First-principles data

| crystal | theory | remark | standard deviation over sites of the effective correlation energy U [eV] |
|---|---|---|---|
| N on O's site in amorphous In-Ga-Zn oxide (In:Ga:Zn = 5:1:3) | HISS | a learned potential made the glass; not checked against measurements, and a related check on crystals missed; a single hole may be bound too weakly | 0.90 |
| O_i in a-In-Ga-Zn-O (In:Ga:Zn = 2:1:1) | HSE06 (relaxed in HSE06) | a learned potential made the glass; not checked against measurements, and a related check on crystals missed | 0.33 |
| O_i in a-In-Ga-Zn-O (In:Ga:Zn = 3:2:1) | HSE06 (relaxed in HSE06) | a learned potential made the glass; not checked against measurements, and a related check on crystals missed | 0.48 |
| a-InGaZnO (In:Ga:Zn = 1:1:2) with one O atom replaced by N | r²SCAN | a learned potential made the glass; not checked against measurements, and a related check on crystals missed; a single hole may be bound too weakly | 0.39 |
| one N atom replacing one O atom in amorphous In-Ga oxide (In:Ga atomic ratio 1:2) | HSE06 (relaxed in HSE06) | a learned potential made the glass; not checked against measurements, and a related check on crystals missed | 0.99 |
| low-density amorphous InGaZnO4 (mass density 5.53 g/cm³) containing an O_i defect | HSE06 (relaxed in HSE06) | a learned potential made the glass; not checked against measurements, and a related check on crystals missed | 0.45 |
| one N atom replacing one O atom in amorphous In-Zn oxide (In:Zn atomic ratio 1:2) | HSE06 (relaxed in HSE06) | a learned potential made the glass; not checked against measurements, and a related check on crystals missed | 0.51 |
| a-InGaZnO (In:Ga:Zn = 10:1:1) with one O atom replaced by N | HISS | a learned potential made the glass; not checked against measurements, and a related check on crystals missed; a single hole may be bound too weakly | 0.60 |
| one N atom replacing one O atom in amorphous In-Zn oxide (In:Zn atomic ratio 1:3) | HSE06 | a learned potential made the glass; not checked against measurements, and a related check on crystals missed; a single hole may be bound too weakly | 0.30 |
| nitrogen incorporated in place of oxygen in the amorphous In2O3 network | r²SCAN | a learned potential made the glass; not checked against measurements, and a related check on crystals missed; a single hole may be bound too weakly | 0.59 |
| a-InGaZnO (In:Ga:Zn = 1:4:1) with one O atom replaced by N | DD-PBE0 | a learned potential made the glass; not checked against measurements, and a related check on crystals missed; a single hole may be bound too weakly | 0.63 |
| O_i in a-In-Ga-O (In:Ga = 1:5) | HSE06 (relaxed in HSE06) | a learned potential made the glass; not checked against measurements, and a related check on crystals missed | 0.29 |
| N on O's site in amorphous In-Zn oxide (In:Zn = 1:5) | HISS | a learned potential made the glass; not checked against measurements, and a related check on crystals missed; a single hole may be bound too weakly | 0.37 |
| N on O's site in amorphous In-Ga-Zn oxide (In:Ga:Zn = 4:1:1) | HSE06 | a learned potential made the glass; not checked against measurements, and a related check on crystals missed; a single hole may be bound too weakly | 0.60 |
| a-InGaZnO (In:Ga:Zn = 5:1:6) with one O atom replaced by N | HSE06 (relaxed in HSE06) | a learned potential made the glass; not checked against measurements, and a related check on crystals missed | 0.51 |